Formula  Functional  Remark  ETS − EIS, with the adsorbed reactant as initial state [eV]  Apparent activation barrier, referenced to the gas-phase reactant [eV]
surface decomposition of SiHBr3* to SiBr3* + H* on the Si termination of Mo3Si(110)  optB88-vdW//rev-vdW-DF2  the same calculation in rev-vdW-DF2 missed its lab check; the barrier may be too low, as DFT didn't follow the whole path; it probably has a faster way to split  0.36  -0.29